{"formula": "diamond cubic Si", "sg": "Fd-3m", "case": "Ta interstitial (Ta_{i}), charge +1, spin 1, about C3v symmetry, nucleus: Si with 4 Si at 2.34 to 2.35 Å, 4.54 Å from the atom with the most spin, mean of 6 alike", "xc": "HSE06 hybrid DFT", "remark": "the ground state is unsure; sensitive to the k-mesh", "net spin on the atom (in its Voronoi cell) [electrons]": 0.005, "net s spin on the atom (in its PAW sphere) [electrons]": 0.001, "net d spin on the atom (in its PAW sphere) [electrons]": 0.001}
{"formula": "4H-SiC", "case": "H-Cl pair (H_{i}–Cl_{C}), 4H polytype, charge +1, spin 1/2, on the quasi-cubic site of C, about C1 symmetry, nucleus: Si with 3 C at 1.83 Å, 1 Cl at 2.51 Å and 2 Si at 2.61 to 2.62 Å, with the most spin", "xc": "PBEsol on HSE06 geometries", "net spin on the atom (in its Voronoi cell) [electrons]": 0.277}
{"formula": "α-quartz SiO2", "sg": "P3221", "case": "Ge on Si's site next to Ge on Si's site, charge -1, spin 1/2, about C1 symmetry, nucleus: Si with 4 O at 1.58 to 1.63 Å, 3.2 Å from the atom with the most spin", "xc": "PBEsol on HSE06 geometries", "remark": "this charge is never the stable one", "net spin on the atom (in its Voronoi cell) [electrons]": 0.005}
{"formula": "m-HfO2", "case": "Mo interstitial (Mo_{i}), charge +3, spin 1/2, about C1 symmetry, nucleus: Hf with 7 O at 2.06 to 2.21 Å, 2.89 Å from the atom with the most spin", "xc": "r²SCAN on HSE06 geometries", "net spin on the atom (in its Voronoi cell) [electrons]": 0.050}
{"formula": "β-Si3N4", "case": "vacancy-Si pair (v_{N}–Si_{N}), charge -1, spin 1/2, on the N site with 3 Si at a mean 1.74 Å and the N site with 3 Si at a mean 1.74 Å, about C1 symmetry, nucleus: Si with 3 Si at 2.17 to 2.21 Å, part of the defect, 2.54 Å from the atom with the most spin", "xc": "PBEsol on HSE06 geometries", "remark": "this charge is never the stable one", "net spin on the atom (in its Voronoi cell) [electrons]": 0.102}
{"formula": "zinc-blende SiGe", "sg": "F-43m", "case": "Cu on Si's site, an ordered alloy, charge 0, spin 1/2, about Cs symmetry, nucleus: Si with 4 Ge at 2.40 to 2.41 Å, 2.4 Å from the atom with the most spin", "xc": "r²SCAN on HSE06 geometries", "remark": "not the lowest state that a search found; not HSE06's ground state; probably depends on the cell's size; a mean over unlike nuclei or directions; sensitive to the k-mesh", "net spin on the atom (in its Voronoi cell) [electrons]": 0.032}
{"formula": "wurtzite GaN", "sg": "P63mc", "case": "B on Ga's site next to a vacancy of Ga, charge -1, spin 1, about C1 symmetry, nucleus: Ga with 4 N at 1.92 to 1.95 Å, 3.98 Å from the atom with the most spin", "xc": "PBEsol on HSE06 geometries", "net spin on the atom (in its Voronoi cell) [electrons]": 0.001}
{"formula": "HfZrO4", "sg": "Pc", "case": "vacancy of O next to a vacancy of O, polar orthorhombic phase, Hf and Zr in alternate (001) planes, charge -1, spin 1/2, on the O site with 2 Hf and 2 Zr at a mean 2.19 Å and the O site with 2 Hf and 2 Zr at a mean 2.19 Å, about C1 symmetry, nucleus: Hf with 6 O at 2.04 to 2.23 Å, 3.86 Å from the atom with the most spin", "xc": "DD-PBE0 on HSE06 geometries", "remark": "this charge is never the stable one", "net spin on the atom (in its Voronoi cell) [electrons]": 0.095}